DFT results

1. Ti4N (space group #65), (110) face, terminated by Ti over Ti and N: DFT (r2SCAN) tensile surface stress τ averaged over in-plane directions 5.3 N/m
2. BaZn2(PO4)2 (space group P21/c), interstitial Ba: r2SCAN with HSE06 band edges (remark: further charges may be stable) unpaired electron number in the q = +2 state 0.00, unpaired electron number in the q = +1 state 1
3. LT-PtTiGe, (110) face, terminated by PtTiGe over PtTiGe, from the bulk band edges: hybrid DFT (HSE06) ionization potential (IP) 4.81 eV
4. Cu2InAlSe4 (space group I-42m), Co on Cu's site: hybrid DFT (HSE06) E(+/0) - E_VBM 1.02 eV, E_CBM - E(+/0) 0.16 eV
5. Sc7Te (space group #63), (001) face, terminated by ScTe over Sc and, on the other side, terminated by Sc over Sc and Sc: DFT (r2SCAN) mean surface energy γ 1.04 J/m², mean direction-averaged surface stress (tensile positive) 0.7 N/m
6. GeTe2 (space group C2/c), (001) surface, ending in Te over Te: r2SCAN+rVV10 workfunction 5.16 eV
7. Mg2ZnSe2S (space group Cmc21), Mg vacancy: r2SCAN with HSE06 band edges no-phonon line energy for electron trapping by the defect in charge state -1 1.60 eV, lattice reorganization energy λ (e⁻ capture, initial q = -1) 0.48 eV, average phonon energy for electron capture in charge state -1 29 meV, lower-bound Huang-Rhys factor for capture of an electron by the defect with charge -1 16.8, configuration-coordinate crossing-point barrier for electron capture by the -1 charge state 0.64 eV, PL peak position for radiative electron capture by the -1 charge state 1.11 eV
8. Ac3NbO6Cl3 (space group P21/m): DFT (r2SCAN) computed energy gap 0.59 eV
9. ordered Sr0.8Ca0.2O (space group #87), neutral V(Ca), Ca-rich: DFT (r2SCAN) formation energy before relaxation 9.95 eV
10. Sn10Y11 (space group #139), neutral V(Y), site 16n at 0 0.33 0.4, Y-rich: DFT (r2SCAN) energy of formation 2.27 eV
11. Al3La2Ge4 (space group #64), (010) face, terminated by half a layer of Al over Ge: DFT (r2SCAN) tensile surface stress τ averaged over in-plane directions 1.0 N/m
12. ZnNi4O8 (space group R-3m), (0001) surface, ending in Zn over 4 O and, on the other side, ending in 4 O over 4 Ni: DFT (r2SCAN) mean surface energy γ 1.00 J/m², mean direction-averaged surface stress (tensile positive) -0.1 N/m
13. C8H16FeN4Na2O4S2 (space group #14), (10-1) face, terminated by 2 H (out of 3 H) over CH, half a layer of H6O4N2, S, CN, C2H, 3 H, Na2Fe, H (out of 3 H) and CH, from the bulk band edges: r2SCAN+rVV10 electron affinity 1.85 eV
14. SiO2 (space group C2/m), (010) surface, ending in O over 2 Si: DFT (r2SCAN) tensile surface stress τ averaged over in-plane directions 0.1 N/m
15. orthorhombic Ru2Si3, (110) face, terminated by Si over Si and Si, from the bulk band edges: DFT (r2SCAN) ionization potential (IP) 4.96 eV
16. olivine-type Mg2SiS4, (201) face, terminated by S over half a layer of Mg, MgS and S, from the bulk band edges: DFT (r2SCAN) electron affinity 3.00 eV
17. perovskite MgKF3, Mg(K), in the growth that favours it most: r2SCAN with HSE06 band edges formation energy for E_F in the middle of the band gap -0.05 eV
18. CaMnP2O7 (space group P-1), (100) surface, ending in O over O, from the bulk band edges: hybrid DFT (HSE06) ionization potential (IP) 8.05 eV
19. Al2MgO4 (space group #63), Mg(Al): r2SCAN with HSE06 band edges (remark: further charges may be stable) no-phonon line energy for electron trapping by the defect in charge state 0 5.65 eV, lattice reorganization energy λ (e⁻ capture, initial q = 0) 1.44 eV, average phonon energy for electron capture in charge state 0 72 meV, lower-bound Huang-Rhys factor for capture of an electron by the defect with charge 0 19.9, configuration-coordinate crossing-point barrier for electron capture by the 0 charge state 3.07 eV, PL peak position for radiative electron capture by the 0 charge state 4.21 eV
20. FeSi-type RuSi (space group #198), Ge(Si), in the growth that favours it most: r2SCAN with HSE06 band edges charge-state 0 formation energy (E_F at the VB maximum) 0.12 eV
21. Mg2SrN2 (space group #164), H(i), in the growth that favours it most: r2SCAN with HSE06 band edges (remark: further charges may be stable) charge-state +1 formation energy (E_F at the VB maximum) -0.65 eV, charge-state -1 formation energy (E_F at the VB maximum) 3.84 eV
22. SnCd2SiAs4 (space group #82), V(Sn), in the growth that favours it most: r2SCAN+rVV10 with HSE06 band edges (remark: further charges may be stable) charge-state +2 formation energy (E_F at the VB maximum) 1.43 eV, charge-state +1 formation energy (E_F at the VB maximum) 1.80 eV, charge-state 0 formation energy (E_F at the VB maximum) 2.02 eV, charge-state -1 formation energy (E_F at the VB maximum) 3.21 eV, charge-state -2 formation energy (E_F at the VB maximum) 4.32 eV, charge-state -3 formation energy (E_F at the VB maximum) 5.00 eV
23. VBiPbO5 (space group #12), (001) face, terminated by O over V: DFT (r2SCAN) outward shift δz of outer O atoms with respect to mid-slab -0.29 Å
24. WBa4N4Cl2 (space group #11), (100) face, terminated by Ba over N, from the bulk band edges: hybrid DFT (HSE06) electron affinity 0.18 eV
25. GaMg2AgS4 (space group #121), N(S): hybrid DFT (HSE06) (remark: further charges may be stable) E(0/−) - E_VBM 0.88 eV, E_CBM - E(0/−) 2.38 eV
26. SnZnCuAgTe4 (space group #82), V(Zn): r2SCAN+rVV10 with HSE06 band edges (remark: further charges may be stable) unpaired electron number in the q = -1 state 1, unpaired electron number in the q = -2 state 0.00
27. BaGe2O5 (space group #64), C(O), site 8f at 0 0.17 0.4: r2SCAN with HSE06 band edges E(4+/2+) - E_VBM 2.15 eV, E_CBM - E(4+/2+) 1.75 eV
28. MoLiRbO4 (space group #9), V(Li): r2SCAN with HSE06 band edges no-phonon line energy for electron trapping by the defect in charge state 0 4.43 eV, lattice reorganization energy λ (e⁻ capture, initial q = 0) 1.01 eV, average phonon energy for electron capture in charge state 0 73 meV, configuration-coordinate crossing-point barrier for electron capture by the 0 charge state 2.92 eV, PL peak position for radiative electron capture by the 0 charge state 3.43 eV, emission bandwidth at 300 K for electron capture by a center of charge 0 0.68 eV
29. TiZrPb2O6 (space group #160), Cu(Ti), in the growth that favours it most: r2SCAN with HSE06 band edges charge-state -1 formation energy (E_F at the VB maximum) 2.91 eV, charge-state -2 formation energy (E_F at the VB maximum) 4.39 eV, charge-state -3 formation energy (E_F at the VB maximum) 6.94 eV
30. hafnon (HfSiO4), (La(Hf)–V(O)) defect complex: hybrid DFT (HSE06) magnetic moment (q = +2) 1 μB, magnetic moment (q = +1) 0 μB, magnetic moment (q = -1) 0 μB, magnetic moment (q = -2) 1 μB, magnetic moment (q = -3) 0 μB
31. Al2Eu3As4 (space group #15), (001) face, terminated by half a layer of Eu over Al: r2SCAN+rVV10 mean surface energy γ 0.81 J/m², mean direction-averaged surface stress (tensile positive) 0.4 N/m
32. NiB4O7 (space group #63), (110) face, terminated by BO over 3 O: r2SCAN+U site-projected magnetic moment of the outermost Ni atoms 1.70 μB